At the r2SCAN+rVV10 on rev-vdW-DF2 geometries level, an ordered monolayer of the alkyne C8H6 (R-C≡CH → RCC* + ½ H2, R = phenyl) on Rh(111) (clean surface) (4.02 molecules/nm², 2 per cell) (remark: not checked against measurements) shows a SAM formation energy per molecule vs the unfunctionalized surface and gas-phase precursor (negative if exothermic) of -2.66 eV and a WF of the uncoated surface of 5.25 eV.